DFT results

* RhBiSe in #198, Pt replacing Rh (Pt_Rh), 1 out of 8: HSE06 theoretical largest E_g near the Fermi energy 0.514 eV, theoretical HOMO-LUMO gap 0.000 eV